{"formula": "wurtzite GaN with B on 16.7% of the cation sites", "case": "(0001) film at -2% biaxial strain, one quasi-random Ga40B8N48 cell, lowest unconstrained path found for polarization reversal in 48 formula units", "xc": "HSE06 on r2SCAN+rVV10 geometries", "calculated electronic band gap (at the transition state) [eV]": 3.77}
{"formula": "antiparallel bilayer of MgCl2 on H-MoTe2 in AbA CbA stacking", "case": "stacking listed bottom to top, anions in uppercase, layers strained to a common in-plane lattice constant", "xc": "HSE06 on r2SCAN+rVV10 geometries", "remark": "not checked against measurements", "calculated electronic band gap [eV]": 1.44}
{"formula": "perovskite CaTiO3 with 6 La for Ca and 6 Al for Ti in 8 formula units", "case": "one quasi-random cell, stress-free, space group Amm2", "xc": "PBEsol", "remark": "not checked against measurements", "calculated electronic band gap [eV]": 2.83}
{"formula": "vacancy-compensated Lu-doped Hf₀.₅Zr₀.₅O₂ (monoclinic, P21/c) with 6.25% Lu on cation sites and 1.56% vacancies on O sites", "case": "fully relaxed Hf₁₅Zr₁₅Lu₂O₆₃ supercell, one special quasi-random structure", "xc": "HSE06 on r2SCAN+rVV10 geometries", "remark": "not checked against measurements", "calculated electronic band gap (counting any defect levels) [eV]": 4.96}
{"formula": "the 180° domain wall on (010) in polar orthorhombic (Pca21) HfO2", "case": "with the tetragonal pattern kept and the polar layers in register, at -2% biaxial strain across the polar axis", "xc": "HSE06 on r2SCAN+rVV10 geometries", "remark": "not checked against measurements", "calculated electronic band gap (of a single domain, on the supercell's k-mesh) [eV]": 6.11, "calculated electronic band gap (with the walls, on the supercell's k-mesh) [eV]": 5.99, "valence band maximum referenced to the monodomain VBM [eV]": 0.14, "conduction band edge relative to a single domain's [eV]": 0.03}
{"formula": "Pca2_1 HfO₂:Sn with 6.25% Sn on the cation sublattice and 3.12% uncompensated O vacancies on the O sublattice", "case": "fully relaxed Hf₃₀Sn₂O₆₂ supercell, one special quasi-random structure", "xc": "PBEsol", "remark": "not checked against measurements", "calculated electronic band gap (counting any defect levels) [eV]": 2.52}
{"formula": "P6_3mc GaN", "case": "(0001) film, -3% biaxial strain, lowest-barrier unconstrained switching path found, 48 f.u.", "xc": "HSE06 on r2SCAN+rVV10 geometries", "calculated electronic band gap (at the transition state) [eV]": 3.36}
{"formula": "monoclinic (P21/c) HfO2 with Ti on 6.25% of the cation sites", "case": "clamped to the polar phase's (001) plane at +1% biaxial strain, in its own lowest orientation, one quasi-random Hf30Ti2O64 cell", "xc": "HSE06 on r2SCAN+rVV10 geometries", "remark": "not checked against measurements", "calculated electronic band gap (counting any defect levels) [eV]": 4.68}